DFT results

* Ru(0001) (clean surface), reaction RuO4 → RuO3* + O* at a full inhibitor layer of octylphosphonic acid (bound by OctPO3H2 → PC8H18O3* + ½ H2; 5.7 per nm²), less one molecule per cell,, 1.57 nm² cell, gas at 10 Pa: transition-state theory on rev-vdW-DF2//r²SCAN+rVV10 (remark: not checked against measurements; a structure isn't fully relaxed; from a constrained structure, not a true saddle; other bonds change too; the adsorbed precursor is ionized, so this holds only at about one per cell; the reference layer relaxed to a lower form; the top may be a constrained point on the way into the layer; with estimated vibrations) log10(net TOF / s⁻¹) at 150 °C, without competing reactions 4.3, log10(net TOF / s⁻¹) at 250 °C, without competing reactions 4.3, log10(net TOF / s⁻¹) at 350 °C, without competing reactions 4.2
* Si(100) (2×1) reconstructed surface with every dimer atom capped by one H, reaction Hf(MeCp)2Me(OMe) → Hf(MeCp)2(OMe)* + Me* (opening one of the surface's Si-Si bonds; Hf(MeCp)2Me(OMe) = methoxo(methyl)bis(methylcyclopentadienyl)hafnium), 1.18 nm² cell, gas at 10 Pa: transition-state theory on HSE06-D3(BJ)//r²SCAN+rVV10 (remark: r2SCAN+rVV10 missed its lab check on sticking probabilities; from a constrained structure, not a true saddle; the product can fall back, so it assumes a further step that takes 1 s; with estimated vibrations) log10(net TOF / s⁻¹) at 150 °C, without competing reactions -11.0, log10(net TOF / s⁻¹) at 250 °C, without competing reactions -9.6, log10(net TOF / s⁻¹) at 350 °C, without competing reactions -9.7, log10(net TOF / s⁻¹) at 450 °C, without competing reactions -10.6
* W(110) (clean surface), MoCl5 adsorbed on a full inhibitor layer of octylphosphonic acid (bound by OctPO3H2 → PC8H18O3* + ½ H2; 5.4 per nm²), 1.48 nm² cell, gas at 10 Pa: transition-state theory on r²SCAN+rVV10 (remark: not checked against measurements; each molecule is taken to wait as the bound ion; the adsorbed precursor is ionized, so this holds only at about one per cell; with estimated vibrations) log₁₀ of the equilibrium fractional surface coverage of the undissociated molecule at 400 °C, reactions excluded -1.1
* amorphous HfO2 with 6.7 OH/nm², diethylzinc adsorbed, 1.19 nm² cell: transition-state theory on r²SCAN+rVV10 (remark: not checked against measurements; one patch of a glass that a learned potential made) Arrhenius activation energy for molecular desorption (250 °C) 0.98 eV, log10(ν_des / s⁻¹) for desorption of the intact molecule at 250 °C 17.2, decadic logarithm of the molecular desorption rate constant in s⁻¹ at 150 °C 5.5, decadic logarithm of the molecular desorption rate constant in s⁻¹ at 250 °C 7.8, decadic logarithm of the molecular desorption rate constant in s⁻¹ at 350 °C 9.3, decadic logarithm of the molecular desorption rate constant in s⁻¹ at 450 °C 10.3
* hydroxylated rutile SnO2(110), with 4.7 terminal OH and 4.7 bridging OH per nm², RuO4 adsorbed, 1.29 nm² cell: rev-vdW-DF2//r²SCAN+rVV10 (remark: not checked against measurements; sensitive to the slab's thickness) molecular adsorption energy (negative if bound) -0.34 eV
* model SiOCH: methylated a-SiO2, 2.8 Si-CH3 nm⁻², 1.4 OH nm⁻², reaction Ru(tmm)(CO)3 → Ru(tmm)(CO)2* + CO (Ru(tmm)(CO)3 = tricarbonyl(trimethylenemethane)ruthenium) at a full inhibitor layer of (tert-butyl)(dimethylamino)dimethylsilane (bound by SiMe2(tBu)(NMe2) + H* → SiC6H15* + C2H7N; 0.7 per nm²), 1.45 nm² cell: r²SCAN+rVV10 (remark: not checked against measurements; a spectator ligand has slipped on or left its metal; from a constrained structure, not a true saddle; one patch of a glass that a learned potential made; the constraint may raise the top; the slab may have a lower form; the true top may be higher) transition-state energy relative to the separated reactants 1.83 eV, activation barrier from the adsorbed state 2.41 eV, ΔE_TS = E_TS(with inhibitor) − E_TS(without inhibitor), best site on each surface 0.63 eV
* OH-terminated a-MoO3 (4.1 OH/nm²) as a model for molybdenum native oxide, reaction O-[C4H12NSi]* + MoCl5 → O-MoCl4* + [C4H12NSi]Cl at a full inhibitor layer of bis(dimethylamino)dimethylsilane (bound by SiMe2(NMe2)2 + H* → SiC4H12N* + C2H7N; 2.0 per nm²), less one molecule per cell,, 1.46 nm² cell, gas at 10 Pa: transition-state theory on r²SCAN+rVV10 (remark: not checked against measurements; an unconfirmed saddle; one patch of a glass that a learned potential made; with estimated vibrations) log10 of the frequency factor for reaction of the adsorbed molecule in s⁻¹ at 400 °C 13.2, log10 of the surface reaction rate constant relative to the adsorbed state, k in s⁻¹, T = 400 °C 0.1
* bare TiN(100) slab, reaction [C3H5O]* + Ru(tmm)(CO)3 → [C3H5O]Ru(tmm)(CO)2* + CO (Ru(tmm)(CO)3 = tricarbonyl(trimethylenemethane)ruthenium) at a full inhibitor layer of acetone (bound by acetone → C3H5O* + ½ H2; 3.4 per nm²), 1.78 nm² cell: rev-vdW-DF2//r²SCAN+rVV10 (remark: not checked against measurements) ΔE_rxn (separated reactants → separated products) 1.67 eV
* OH-terminated a-WO3 (4.1 OH/nm²) as a model for tungsten native oxide, reaction C5H13O3Si* + H2O → C5H14O3Si + OH* at a full inhibitor layer of trimethoxy(propyl)silane (bound by Si(nPr)(OMe)3 + H* → SiC5H13O2* + CH4O; 2.0 per nm²), 1.46 nm² cell, gas at 10 Pa: transition-state theory on r²SCAN+rVV10 (remark: this method missed its lab check on layers' densities and losses; a higher saddle may lie on the way; one patch of a glass that a learned potential made; with estimated vibrations) log10 of the frequency factor for reaction of the adsorbed molecule in s⁻¹ at 250 °C 10.6, log10 of the surface reaction rate constant relative to the adsorbed state, k in s⁻¹, T = 250 °C -2.3
* Mo(110) (clean surface), reaction MoCl5 → MoCl4* + Cl* at a full inhibitor layer of (dimethylamino)dimethyl(octyl)silane (bound by SiMe2(nOct)(NMe2) → SiC12H28N* + ½ H2; 2.6 per nm²), 1.54 nm² cell: rev-vdW-DF2//r²SCAN+rVV10 (remark: not checked against measurements; from a constrained structure, not a true saddle; the adsorbed precursor is ionized, so this holds only at about one per cell) activation barrier from the adsorbed state 1.55 eV
* native oxide of Co metal (wurtzite CoO(0001) model, 5.7 bridging OH groups per nm²), reaction O-[C6H11]* + HfCl4 → O-HfCl3* + [C6H11]Cl at a full inhibitor layer of 3-hexyne (bound by hexyne + H* → C6H11*; 2.8 per nm²), 1.40 nm² cell, gas at 10 Pa: transition-state theory on HSE06-D3(BJ)//r²SCAN+rVV10 (remark: not checked against measurements; from a constrained structure, not a true saddle; with estimated vibrations) log10 of the surface reaction rate constant relative to the adsorbed state, k in s⁻¹, T = 250 °C -17.7
* 4H-SiC(0001), with one OH on each top Si atom, reaction O-H* + Hf(NEtMe)4 → O-Hf(NEtMe)3* + HNEtMe (Hf(NEtMe)4 = tetrakis(ethylmethylamido)hafnium), 1.80 nm² cell: HSE06-D3(BJ)//r²SCAN+rVV10 (remark: not checked against measurements; on the hexagonally stacked one of this polytype's two terraces; the gaseous product is hardly bound there) ΔE, separated reactants → adsorbed products -1.44 eV